Simulation summary

Q: What does transition-state theory with Eckart tunneling on ωB97M-V//ωB97X-D3(BJ) give for the gas-phase ligand exchange SiH2I2 + SiCl(CH3)3 → SiHClI2 + SiH(CH3)3 (remark: not checked against measurements)?
A: The log10(k_∞/cm³ molecule⁻¹ s⁻¹) at 100 °C is -39.7, the log10(k_∞/cm³ molecule⁻¹ s⁻¹) at 200 °C is -34.5, the log10(k_∞/cm³ molecule⁻¹ s⁻¹) at 300 °C is -31.1 and the log10(k_∞/cm³ molecule⁻¹ s⁻¹) at 400 °C is -28.8.

Q: What does harmonic transition-state theory on r2SCAN+rVV10//rev-vdW-DF2 give for the elementary step SiCl3OH* → SiCl2OH* + Cl* on the Si termination of Mo3Si(110) at 11.8 nm⁻² O precoverage (1.35 nm² of surface per periodic cell) (remark: the same calculation in rev-vdW-DF2 missed its lab check on clean surfaces' barriers; the surface itself rearranges; the layer rearranges into a lower form than its reference; the layer has a lower arrangement that the search missed)?
A: The log10 of the reverse rate constant in s⁻¹ at 300 °C, per site at unit coverages is 1.3.

Task: estimate the HSE06 result for Rh at the Al position in zinc blende aluminum monophosphide (remark: less sure for a partly filled d or f shell).
Answer: (+1/0) thermodynamic transition level above the valence band edge 0.73 eV, (+1/0) thermodynamic transition level below the conduction band edge 1.56 eV, (0/-1) thermodynamic transition level above the valence band edge 1.54 eV and (0/-1) thermodynamic transition level below the conduction band edge 0.74 eV

Task: estimate the r2SCAN with HSE06 band edges result for Pt at the W position in monoclinic tungstia in P21/c (under the most favourable growth conditions for the dopant, Δμ_Pt = 0 eV and Δμ_W = -5.96 eV relative to the elemental phases) (remark: not checked against measurements).
Answer: formation energy (E_F = E_g/2) 3.61 eV